Simulation summary

compound	space group	case	functional	Cr–P interatomic distance (4 closest P neighbours) [Å]	stretching force constant between chromium and each of its 4 nearest phosphorus atoms [eV/Å²]
zinc-blende BP	F-43m	Cr on B's site, charge +1, 2 unpaired electrons	r2SCAN	2.20	14.4